{"compound": "ZnTeO3", "space_group": "Pbca", "method": "DFT-HSE06", "calculated bandgap energy [eV]": 4.9}
{"compound": "RbCO2N4", "space_group": "C2/c, #15", "method": "DFT-r2SCAN", "energy offset between the first and second valence bands [eV]": 0.00}
{"compound": "Li4CePu3S8", "space_group": "R-3m, #166", "method": "DFT-r2SCAN", "calculated bandgap energy [eV]": 0.3}
{"compound": "Zr2Ir3Al9", "space_group": "Cmcm, #63", "method": "DFT-r2SCAN", "ωp [eV]": 1.16, "rms band velocity at the Fermi level [×10⁵ m/s]": 2.74, "ρλ [×10⁻¹⁶ Ω m²]": 114, "ħω_p,min [eV]": 1.08, "ωp,max [eV]": 1.21, "product of bulk resistivity and mean free path (ρ0λ) along the optimal axis [×10⁻¹⁶ Ω m²]": 107}